First-principles data

formula	space group	theory	bulk modulus B [GPa]
LiHoSe2	No. 166	DFT-r2SCAN	45